First-principles data

With r²SCAN, we obtain for tetragonal SiTa (I4_1md) a cell volume per atom of 17 Å³ per atom.
Calculations on tetragonal Pd2ScZn (P4/mmm) with GGA-PBEsol yield a θD from elastic constants of 274.5 K.
Calculations on monoclinic PdS3Si (C2/m) (-2.25% uniaxial strain along [010]) with DFT-LDA yield an E_strain of 4.347 meV per atom and a uniaxial stress (tension positive) of -3.189 GPa.
Calculations on AlBN2 (R3m) (at 3 GPa) with HSE yield a calculated bandgap of 4.5 eV.
With GGA-PBEsol, we obtain for tetragonal Mn3TiV2 (P4/mmm) (on the lattice of TiNb2Mn3) (remark: doubtful) a net magnetization of 0.1 μ_B/atom.
Calculations on tetragonal Se2Si (I-42d) with PET-OMAD-S (machine-learned potential) yield a lowest optical phonon frequency at Γ (imaginary shown as negative) of 64.25 cm⁻¹.
With r²SCAN, we obtain for CoCN2 (P63/mmc) (-3% biaxial strain in the (0001) plane, other dimensions held) a calculated bandgap of 0.0 eV.
Calculations on tetragonal GaLaPt2Ti (I-4m2) with r²SCAN yield a ρph(300 K) in the ab plane of 47.88 μΩ cm, a phonon-limited resistivity along the c axis at 300 K of 231.5 μΩ cm, an electron-phonon coupling constant λ of 0.523 and an electron mean free path at 300 K of 2.868 nm.
Calculations on tetragonal IrNiP2Sr (I-4m2) with MACE-MPA-0 (machine-learned potential) yield a B0 of 71 GPa.
Calculations on rhombohedral Cd5PbSSe5 (R3) with r²SCAN yield a me* of 0.22 m₀.
Calculations on monoclinic MgS4V2 (C2/m) with SevenNet-l3i5 (machine-learned potential) yield an E_form of -1.1 eV atom⁻¹.
Calculations on tetragonal F4Ta (I4/mmm) (-1% biaxial strain in the (001) plane) with r2SCAN+D3(BJ) (remark: without LO-TO splitting) yield a maximum zone-center phonon frequency (no LO-TO splitting) of 623 cm⁻¹.
Calculations on monoclinic Cd2ClI5Mn (Cm) (+1.5% uniaxial strain along [100]) with rVV10 yield a largest single-site spin moment (m_max) of 4.392 μ_B, an E_strain of 0.776 meV per atom and a uniaxial stress (tension positive) of 0.483 GPa.
Calculations on monoclinic As2BaO8Zr (C2/m) with SevenNet-l3i5+D3(BJ) (machine-learned potential) yield an E_form of -2.2 eV atom⁻¹.
With r2SCAN+SOC, we obtain for tetragonal CoSi2 (P4/mmm) a density of states within about 0.2 eV of the Fermi energy of 0.428 states/eV per atom, a largest single-site spin moment (m_max) of 0.478 μ_B and a maximum on-site orbital magnetic moment (absolute value) of 0.017 μ_B.
With GGA-PBEsol, we obtain for Zr2Sn (I4/mcm) a density of states within about 0.2 eV of the Fermi energy of 0.515 states/eV per atom, a GH of 71.22 GPa, a Young's modulus (Voigt–Reuss–Hill average) of 176.3 GPa, an elastic tensor component C11 of 180.2 GPa, an elastic tensor component C12 of 74.75 GPa and an elastic tensor component C13 of 68.74 GPa.
With GGA-PBEsol, we obtain for tetragonal FeIr2Mn (I-4m2) (remark: doubtful) a B0 of 277 GPa.
With optB88-vdW, we obtain for tetragonal AsCuGaZn4 (P4/mmm) a density of states within about 0.2 eV of the Fermi energy of 0.326 states/eV per atom.
With HSE, we obtain for PdNiAuIn (Pmmm) (-3% biaxial strain in the (001) plane, other dimensions held) (remark: without LO-TO splitting) a maximum zone-center phonon frequency (no LO-TO splitting) of 229 cm⁻¹.
Calculations on cubic MnPbPd2 (Fm-3m) (+2.4% biaxial strain in the (001) plane, other dimensions held) with r²SCAN yield a mean distance to the closest neighbouring atom of 2.865 Å, a shortest Pd–neighbor distance in the first coordination shell of 2.865 Å and a longest center-to-vertex distance in the Pd coordination polyhedron of 2.865 Å.
Calculations on MnInAl2 (I4/mmm) with WC yield a density of states within about 0.2 eV of the Fermi energy of 0.369 states/eV per atom, a ⟨vF⟩ of 3.668 10⁵ m/s, an electron spin polarization in an energy window around EF of 58.09 % and a largest single-site spin moment (m_max) of 2.123 μ_B.
With optB88-vdW, we obtain for tetragonal ordered SrMgSi0.5Ge0.5 (P4mm) (-0.75% uniaxial strain along [110]) a cell volume per atom of 26 Å³ per atom.
With DFT-LDA, we obtain for orthorhombic Br2LiTl (Cmcm) (remark: without LO-TO splitting) a maximum zone-center phonon frequency (no LO-TO splitting) of 375 cm⁻¹.
With TM, we obtain for trigonal Cd4Hg2STe5 (P3m1) (+1% biaxial strain in the (0001) plane) an E_strain of 1.162 meV per atom and an average in-plane stress (tensile positive) of 0.592 GPa.
With r2SCAN+rVV10, we obtain for monoclinic CrNbO6Sr2 (C2/m) (at 6 GPa) (remark: not the ground state) a net magnetization of 0.3 μ_B/atom.
With r²SCAN, we obtain for tetragonal ordered Mg0.5Zn0.5O (P-4m2) (+2% uniaxial strain along [001], other dimensions held) an E_strain of 2.093 meV per atom and a uniaxial stress (tension positive) of 3.111 GPa.
Calculations on hexagonal BaSn2 (P6_3/mmc) with GGA-PBEsol yield a room-temperature resistivity of 72 μΩ cm.
With optPBE-vdW, we obtain for B2Cl3I3 (P-6) a GH of 2.72 GPa, a Young's modulus (Voigt–Reuss–Hill average) of 7.05 GPa, an elastic tensor component C11 of 12.01 GPa, an elastic tensor component C12 of 1.90 GPa and an elastic tensor component C13 of 3.96 GPa.
With DD-RSH-CAM, we obtain for Cs2KAg3C6 (C2/m) a calculated bandgap of 4.8 eV.
Calculations on rhombohedral HgS4Te2Zn5 (R3) (+3% shear strain between [11-20] and [0001]) with HSE yield a calculated direct band gap of 1.521 eV, an E_strain of 1.491 meV per atom and a shearing stress of 0.669 GPa.
Calculations on α-SSn (+3% biaxial strain in the (100) plane, other dimensions held) with GW (G₀W₀@HSE06) (remark: doubtful: the result may owe much to the strain of another method's geometry) yield a calculated direct band gap of 2.128 eV. Experimentally, unstrained SSn (orthorhombic, Pnma) has a smallest direct gap of 1.3 eV (approximate).
Calculations on LiGaTe2 (P-4m2) with GGA-PBEsol (remark: doubtful) yield a mh* (harmonic average over directions) of 0.302 m₀.